{"compound": "HfO2(-111) (monoclinic, hydroxylated, terminal OH 2.3/nm², bridging OH 2.3/nm²)", "system": "reaction O-H* + HfCl4 → O-HfCl3* + HCl at a full inhibitor layer of butanethiol (bound by BuSH + OH* → C4H9S* + H2O; 3.8 per nm²), 1.31 nm² cell, gas at 10 Pa", "method": "transition-state theory on HSE06-D3(BJ)//r²SCAN+rVV10", "remark": "not checked against measurements; from a constrained structure, not a true saddle; the true top may be higher; with estimated vibrations", "base-10 logarithm of the unimolecular rate constant from the adsorbed state in s⁻¹ at 250 °C": -3.4}
{"compound": "methylated a-SiO2 representing SiOCH, with surface densities of 2.8 nm⁻² for Si-CH3 and 1.4 nm⁻² for OH", "system": "reaction [C2H3O2]* + CoCp(CO)2 → [C2H3O2]Co(C5H5)(CO)* + CO (CoCp(CO)2 = dicarbonyl(cyclopentadienyl)cobalt) at a full inhibitor layer of acetic acid (bound by AcOH + OH* → C2H3O2* + H2O; 0.7 per nm²), 1.45 nm² cell, gas at 10 Pa", "method": "transition-state theory on HSE06-D3(BJ)//r²SCAN+rVV10", "remark": "not checked against measurements; its electronic state is in doubt; one patch of a glass that a learned potential made; the slab may have a lower form; with estimated vibrations", "base-10 logarithm of the unimolecular rate constant from the adsorbed state in s⁻¹ at 250 °C": -5.6}